Calculated properties

With r2SCAN, we obtain for the (101) surface of CaCo2Sb2 in I4/mmm (11.8 Å film) an E_surf of 0.81 J/m2.

With evGW@r2SCAN, we obtain for BiS6Sb2Sc in #8 a theoretical bandgap of 1.56 eV.

Calculations on the (10-10) surface of PdAu3 in P63/mmc (9.8 Å film) with optB86b-vdW yield an E_vac − EF of 5.48 eV.

With r2SCAN, we obtain for Hg2Mg3STe2Se2 in Pm a volume per atom of 29.5 Å^3/atom.

Calculations on the point defect In_Sn in Pb3SnZr5 in #193 (substituted fraction x = 1/4) with LDA (remark: doubtful: it includes the strain energy of another functional's geometry) yield an energy of substitution of 0.47 eV.

Calculations on RuNi4Al5 in P4/mmm with r2SCAN yield a lattice constant a of 2.930 Å, a c of 14.10 Å, a crystal density of 6.461 g/cm³, an average nearest-neighbour interatomic distance of 2.500 Å and a smallest interatomic separation of 2.485 Å.

With r2SCAN, we obtain for AgPtScZn in #216 a lattice constant a of 6.420 Å, a crystal density of 10.38 g/cm³, an average nearest-neighbour interatomic distance of 2.780 Å and a smallest interatomic separation of 2.780 Å.

Calculations on the neutral point defect Ti_Al (site 1 of 3) in Al3Sc4Ti in #123 (32-atom cell, μi = μi(pure element)) with HSE06 (remark: doubtful: it includes the strain energy of another functional's geometry) yield a formation enthalpy of 1.88 eV.

Calculations on the neutral point defect V_Ni in InLiNiZr in #216 (32-atom cell, μi = μi(pure element)) with AM05 (remark: doubtful: it includes the strain energy of another functional's geometry) yield a formation enthalpy of 2.66 eV.

Calculations on Al4Fe5Ga(110) in #123 (film thickness 8.1 Å) with r2SCAN yield a near-Fermi-level density of states (DOS, window half-width ≈ 0.2 eV) of 0.612 states/eV per atom, a spin polarization P close to the Fermi level of -36.53 % and a highest spin magnetic moment among all atomic sites of 2.642 μ_B.

Calculations on the point defect Si_Al (site 3 of 5) in Al7MgSr2 in #115 (substituted fraction x = 1/28) with r2SCAN yield a lattice constant a of 4.464 Å, a c of 11.41 Å, a ⟨dNN⟩ (dopant site, 4-fold coordination) of 2.633 Å and a ΔV_atom/V_atom of -0.329 %.

Calculations on Cd3PbS4 in #8 with N12 yield a Debye temperature derived from elastic moduli of 163.6 K.